Calculated properties

We ran optB88-vdW+U+SOC on AlCu2Ba in R-3m and found that its calculated band gap is 0.00 eV.
When W2SrBaO8 in I-4 is calculated with hybrid DFT (HSE06), the ΔH_f is -2.69 eV atom⁻¹.
When Ni3Ti-type Pt3Ti (+0.5% biaxial strain in the (10-10) plane) is calculated with mBEEF, the average DOS within approximately ±0.4 eV of the Fermi level is 0.497 states/eV per atom.
When NbTaY2O8 in P-1 is calculated with DFT (r2SCAN), the harmonic mean of the directional hole effective masses is 1.822 m₀.
When Ga2Mo3 in P4/mbm (on the lattice of Mo3Al2) is calculated with LAK, the reflectivity at 589 nm is 45.84 %, the n(589 nm) is 3.362, the extinction coefficient κ (λ = 589 nm) is 2.409, the n(193 nm) is 1.423 and the extinction coefficient κ (λ = 193 nm) is 1.749.
When Y3P2Bi in P-3m1 (at 1 GPa) is calculated with WC, the average DOS within approximately ±0.4 eV of the Fermi level is 0.254 states/eV per atom.
We ran GFN1-xTB (tight binding) on Bi3SbSeTe5 in R3m (+1% biaxial strain in the (0001) plane) and found that its average volume per atom is 29.7 Å³/atom.
When CrMn2Cu in Fm-3m is calculated with DFT (PBEsol) (remark: doubtful: the cell is unstable against strain in DFT), the bulk modulus B is 169 GPa.
We ran PET-OMat-S (machine-learned potential) on Al2In3P2N2As in Pm (+2% uniaxial strain along [001]) and found that its average volume per atom is 20.2 Å³/atom.
When RbCuC2 in P4/mmm is calculated with DFT (PBEsol), the electron effective mass is 0.48 m₀.
We ran HISS on CaInSn in P63/mmc (at 1.5 GPa) and found that its average DOS within approximately ±0.2 eV of the Fermi level is 0.243 states/eV per atom.
When M'-LuTaO4 in P2/c is calculated with RS-DDH, the extinction coefficient κ (λ = 589 nm) is 0.000.